## Fe4CoAl5 (space group P4/mmm), no spin
DFT (r2SCAN) results
volume: 11 Å³/atom